Calculated properties

According to DD-PBE0 on HSE06 geometries, the P–Mg complex (P_Si–Mg_Si) in quartz (silicon(IV) oxide) [P3221, #154] (charge 0, spin 1/2, about C1 symmetry, nucleus: O with 1 Si at 1.58 Å and 1 Mg at 1.86 Å, 2.81 Å from the atom with the most spin) (remark: HSE06, which gave the structure, may spread the hole too far) has an isotropic ¹⁷O hyperfine constant A_iso of -13.2 MHz, an A_dip(¹⁷O) (A∥ = A_iso + 2A_dip) of -7.66 MHz, an e²qQ/h for ¹⁷O of 1.65 MHz and a Voronoi spin population of the atom of 0.042 electrons.
At the DFT-HSE06 level, a C dopant on an O site (C_O) in hafnium(IV) oxide [Pca21, #29] (charge -1, spin 1/2, on the O site with 4 Hf at a mean 2.18 Å, about C1 symmetry, nucleus: O with 3 Hf at 2.02 to 2.16 Å, 2.84 Å from the atom with the most spin) (remark: the electron may be partly the host's own) shows an isotropic ¹⁷O hyperfine constant A_iso of -6.23 MHz, an A_dip(¹⁷O) (A∥ = A_iso + 2A_dip) of -2.50 MHz, an e²qQ/h for ¹⁷O of 1.79 MHz, an EFG asymmetry parameter η of 0.47, a Voronoi spin population of the atom of 0.014 electrons and a s-orbital spin population in the atom's PAW sphere of 0.001 electrons.